{"compound": "S substituting for Ru at the Σ5 (310)[001] symmetric tilt grain boundary in CsCl-type RuAl", "system": "1.18 solute atoms per nm²", "method": "DFT (r2SCAN)", "remark": "not checked against measurements", "segregation energy from the same sort of site in bulk RuAl (negative if bound) at the most stable site [eV]": -2.53}